Calculated properties

Compound & Space group & System & Method & Remark & E$_{bind}$ (isolated defects minus complex) for neutral defects [eV] \\
\hline
quartz (SiO$_{2}$) & P3$_{2}$21 & silicon vacancy paired with hafnium substituting for silicon & HSE06 & Hf_Si–v_Si can rearrange into a lower defect & 2.41 \\